Calculated properties

With DFT-PBEsol, we obtain for the (110) surface of CsCl-type RhIn in Pm-3m (13.5 Å film) a surface energy of 1.23 J m⁻². Calculations on the monoclinic Ni2GeSi(1 0 0) surface in P2_1 (13.7 Å thin film) with DFT-PBE (remark: doubtful: it includes the strain energy of another functional's geometry) yield a surface energy of 0.42 J m⁻². Calculations on the (11-20) surface of CdHgS2 in R3m (4.2 Å film) with DFT-PBE yield a surface energy of 0.20 J m⁻². Calculations on the orthorhombic CaH2(0 1 0) surface (3.5 Å thin film) with DFT-PBE (remark: doubtful: it includes the strain energy of another functional's geometry) yield a surface energy of 0.56 J m⁻². Calculations on the (11-20) surface of ScAlN2 in P3m1 (10.0 Å film) with DFT (LDA) (remark: doubtful: it includes the strain energy of another functional's geometry) yield a surface energy of 1.65 J m⁻². With SevenNet-0 (machine-learned potential), we obtain for the rhombohedral CaHfO2F2(11-20) surface in R3m (7.4 Å thin film) a surface energy of 0.64 J m⁻². Calculations on the (100) surface of HfZrO4 in Pmmn (5.4 Å film) with MACE-MPA-0 (machine-learned potential) yield a surface energy of 1.55 J m⁻². With PET-MAD-S 1.6 (machine-learned potential), we obtain for the epsilon-Bi2O3(0 0 1) surface (5.6 Å thin film) a surface energy of 0.84 J m⁻².